Simulation summary

[r²SCAN+rVV10] acetic acid adsorbed on hydroxylated monoclinic ZrO2(-111), with 2.3 terminal OH, 2.3 bridging OH and 2.3 H2O per nm², coverage 0.75 per nm², intact (remark: at best metastable, as a reacted form is lower in r2SCAN+rVV10): d_min(O_ads-Zr_surf) = 2.30 Å, shortest H-bond donated by the adsorbate (O–H···O, H···acceptor distance) = 1.41 Å, largest Δd(O-H) on adsorption = 0.097 Å, largest Δd(C-O) on adsorption = -0.069 Å, largest Δd(C-H) on adsorption = -0.004 Å
[r2SCAN meta-GGA] amorphous In-Zn mixed oxide with a molar In-to-Zn ratio of 2:1, O atom (bonded to 3 In and 1 Zn; 3.72 Å from the defect) at an O vacancy (charge +2; the missing O was bonded to 3 In; nearest metals In at 2.1 Å, In at 2.5 Å, In at 2.8 Å, Zn at 3.0 Å and Zn at 3.3 Å) (remark: not checked against measurements; a learned potential made the glass; includes a lasting rearrangement of the glass; without the cell's charged background, about 0.2 eV higher per unit of positive charge; with the core hole its sign may differ): initial-state O 1s core-level binding energy shift relative to the O average in the defect-free film = -0.41 eV, initial-state O 1s core-level binding energy shift relative to the same atom in the defect-free structure = -0.13 eV
[r²SCAN+rVV10] (101) surface of α-cristobalite SiO2 with 4.9 Q³ silanols/nm², loss peak (mostly the O-H stretch of weakly hydrogen-bonded OH bonded to Si; the lower in wavenumber of 2 such) in the infrared difference spectrum (after less before, reacting groups only, field normal to the surface, 20 cm-1 line width) of the step O-MoOCl3* + H → O-MoOCl2* + HCl (earlier: MoOCl4 binds at O-H and loses Cl as HCl), 1.6 nm² cell (remark: not checked against measurements; the product may have lower forms): IR intensity loss per cell (equivalent single line of the same peak height) = 4.8 km/mol
[PBEsol ΔSCF on r²SCAN+rVV10 geometries] pristine (0001) facet of β-phase Si3N4, C atom (bonded to 2 H and 2 C; C-C 1.49 to 1.53 Å) of intact adsorbed Ru(EtCp)2, coverage 0.67 per nm² (remark: not checked against measurements; the surface is metastable, as it has a lower form; partly dissociated, with a bond stretched by over 18%): core-level C 1s binding-energy shift (relative to C bonded to 2 H and 2 C in gaseous Ru(EtCp)2) = 0.29 eV
[r²SCAN+rVV10] OH-terminated m-HfO2(-111) (terminal OH: 2.3 nm⁻², bridging OH: 2.3 nm⁻²), Al atom (bonded to 3 N, and to O of the surface) of intact adsorbed Al(NMe2)3, coverage 0.76 per nm²: min. Al-N bond distance = 1.83 Å, Al-N bond length (max) = 1.96 Å, aluminum–oxygen bond distance to the surface = 1.81 Å, z − z(top heavy atom of the adsorbate-free surface) = 0.9 Å
[G0W0@ωB97X-D3(BJ)//ωB97X-D3(BJ)] gaseous GaCl2(OH2), name: aquadichlorogallium (remark: not checked against measurements): EB of occupied level 1 (numbered from the HOMO, degenerate levels grouped) = 8.6 eV, EB of occupied level 2 (numbered from the HOMO, degenerate levels grouped) = 11.3 eV, EB of occupied level 3 (numbered from the HOMO, degenerate levels grouped) = 11.6 eV, EB of occupied level 4 (numbered from the HOMO, degenerate levels grouped) = 11.7 eV, EB of occupied level 5 (numbered from the HOMO, degenerate levels grouped) = 11.8 eV, EB of occupied level 6 (numbered from the HOMO, degenerate levels grouped) = 12.0 eV
[PBEsol on HSE06 geometries] diamond-cubic Ge (Fd-3m), Ga on Ge's site next to a vacancy of Ge, at the measured lattice, charge 0, spin 1/2, about Cs symmetry, nucleus: Ge with 3 Ge at 2.48 to 2.53 Å, 3.58 Å from the atom with the most spin, mean of 2 alike (remark: sensitive to the k-mesh; rough, as it's sensitive to the k-mesh; the isotropic part lacks core polarization): ⁷³Ge Fermi contact hyperfine interaction = -19.1 MHz, ⁷³Ge axial hyperfine parameter b (defined by A∥ = a + 2b) = -0.96 MHz
[HSE06 on r²SCAN geometries] amorphous InGaZnO_x (In/Ga/Zn molar ratio 1/2/1), Ga atom (bonded to 4 O; 3.53 Å from the defect) at interstitial H (charge +1; as a hydroxyl; nearest metals Ga at 2.5 Å, In at 2.7 Å, In at 3.0 Å, Zn at 3.0 Å and Ga at 3.1 Å) (remark: such values missed their lab check; a learned potential made the glass): ⁷¹Ga quadrupole coupling constant (C_Q) = 8.7 MHz